The neutral Ta vacancy in ferroelectric TaLiO₃ (R3c) (cell size N_atoms = 40) was studied in PBE, where its average outward relaxation of the first-neighbor shell around the defect equals 0.287 Å and its maximum displacement of a host atom from its unrelaxed position equals 0.780 Å.